Simulation summary

crystal	system	theory	remark	change in the mean binding-energy difference O 1s less In 3d (relative to crystalline In2O3) [eV]	change in the mean binding-energy difference O 1s less Ga 2p (relative to crystalline β-Ga2O3) [eV]	change in the mean binding-energy difference O 1s less Zn 2p (relative to crystalline ZnO) [eV]
a-InGaZnO4 cooled at a rate of 3 × 10¹² K/s	melt-quench model no. 3, without defects	LAK ΔSCF on r2SCAN geometries	such values missed their lab check; a learned potential made the glass	0.19	-0.20	-0.28